Computed values

According to an optimally tuned hybrid with spin-orbit coupling, SnMgYLuO6 (P21) has a theoretical E_g of 6.69 eV. According to DFT-HSE06, WVSiO5 (C2/c) has a theoretical E_g of 1.06 eV.